1. Cu4Bi4Hf2O8Se3S [Amm2]: r²SCAN average electron effective mass 0.23 m_0
2. RuCoCu [P-3m1], (10-10) surface, 8.9 Å film: GGA-PBEsol surface formation energy 2.58 J m-2
3. tetragonal ordered LaP0.5As0.5 [P4/mmm, tetragonal]: GGA-PBEsol V/N 27.6 Å³ per atom
4. tetragonal MoNi3Ga2 [P4/mmm, tetragonal]: GGA-PBEsol DOS near EF (about ±0.4 eV) 0.682 states/eV per atom
5. PuRhGa [P31m], neutral He interstitial, 27-atom cell: GGA-PBEsol (remark: not the ground state) DOS near EF (about ±0.4 eV) 2.037 states/eV per atom, DOS spin polarization near EF 70.66 %, total magnetic moment per cell 45.29 Bohr magnetons
6. Zr2Ta3Ir [P63/mmc], (10-10) surface, 9.5 Å film: GGA-PBEsol surface formation energy 2.57 J m-2
7. monoclinic LaAuOS [P21, monoclinic]: r²SCAN unit-cell parameter a 5.931 Å, unit-cell parameter b 5.929 Å, c 11.15 Å
8. tetragonal ordered Cu2Si0.25Ge0.75 [I4mm, tetragonal]: HSE (remark: doubtful: it includes the strain energy of another functional's geometry) formation energy per atom 0.07 eV/atom
9. rock salt SrPo (001), 10.1 Å slab: HSE ionisation energy 4.76 eV
10. gamma-MoC [P-6m2, hexagonal], Mo-site Rh (Rh_Mo), 1/18 substitution: PET-OMat-S (machine-learned potential) ΔE_sub 2.14 eV
11. IrAg2CuAl4 [P3m1], (11-20) surface, 4.2 Å film: r²SCAN theoretical energy gap 0.00 eV
12. tetragonal Fe4CoPd2Ni [P4/mmm, tetragonal], neutral vacancy on the Ni sublattice (V_Ni), supercell of 32 atoms: r²SCAN DOS near EF (about ±0.4 eV) 0.732 states/eV per atom, DOS spin polarization near EF -65.80 %, total magnetic moment per cell 60.55 Bohr magnetons, highest spin moment of any atom 3.167 Bohr magnetons
13. tetragonal NbAu2Ag (110) [P4/mmm, tetragonal], 8.1 Å slab: rMS-RPBEl work function 4.33 eV
14. cubic Mg2C [Fm-3m, cubic]: GW (G₀W₀@r²SCAN) theoretical minimum vertical band gap 2.438 eV
15. tetragonal NiAl2 (100) [I4/mmm, tetragonal], 8.0 Å slab: LDA work function 4.78 eV
16. hexagonal CaF2 [P-62m, hexagonal]: N12-SX theoretical largest energy gap near the Fermi level 9.518 eV, theoretical energy separation between the highest filled and lowest empty states 9.518 eV [experiment: CaF2 (fluorite, Fm-3m): band gap = 12.0 eV]
17. Au5Zn4Ge [P4/mmm], neutral Au-on-Zn antisite (next to 8 Au, 1 Ge and 5 Zn), 40-atom cell: GGA-PBEsol DOS near EF (about ±0.4 eV) 0.242 states/eV per atom
18. Rb2AcYSe4 [P2/m], I substituting for Se (next to 2 Ac, 3 Rb and 1 Y), 1 in 16: r²SCAN theoretical largest energy gap near the Fermi level 2.550 eV, theoretical energy separation between the highest filled and lowest empty states 0.000 eV
19. tetragonal LaY2In9 [P4/mmm, tetragonal], Y-site Ta (Ta_Y), 1/4 substitution: SCAN+rVV10 (remark: doubtful: it includes the strain energy of another functional's geometry) ΔE_sub 3.70 eV
20. trigonal IrCo4Ag3 (11-20) [P3m1, trigonal], 6.7 Å slab: BLYP DOS near EF (about ±0.2 eV) 0.914 states/eV per atom, DOS spin polarization near EF -49.45 %, highest spin moment of any atom 1.945 Bohr magnetons
21. orthorhombic ScZnCrO4 [Imma, orthorhombic]: r²SCAN highest spin moment of any atom 2.544 Bohr magnetons
22. MgLaPd2Ge2, thin (10-10)-oriented layer, approximately 8 Å thick, indexed in the ordered unit cell, with Ni on the outermost Pd sites: TM work function 3.72 eV
23. cubic Pt3RhAl4 [Im-3m, cubic]: MACE-MPA-0 (machine-learned potential) Γ-point frequency of the computational cell's topmost phonon branch 271.1 1/cm
24. VMnIrNi [Pmmm], neutral Ni vacancy, 32-atom cell, from the pure elements: GGA-PBEsol (remark: doubtful) E_form 2.85 eV